Calculated properties

formula, space group, system, theory, remark, result
popovite (As2Cu5O10), -, absolute temperature 300 K, DFT (r2SCAN), -, median heat-carrier speed in the least thermally conductive direction 1.5 km/s; median lifetime of phonons carrying heat along the worst-conducting direction 8.5 ps
MgHg3S4, P-43m, electrons, r2SCAN+SOC, "The undoped crystal's own electrons and holes change the coefficient by 10 μV/K or more up to 10¹⁸ per cm³ at 900 K, and the second set's often at heavier doping and lower temperature too. Those values hang on the gap, and on giving electrons and holes the same relaxation time. r2SCAN usually makes a gap too narrow. HSE06 gives these bands a gap of 1.36 eV", "Seebeck coefficient (1e+18 cm⁻³ doping, 600 K) -312 uV/K; Seebeck coefficient (1e+19 cm⁻³ doping, 600 K) -140 uV/K; Seebeck coefficient (1e+20 cm⁻³ doping, 600 K) -47 uV/K"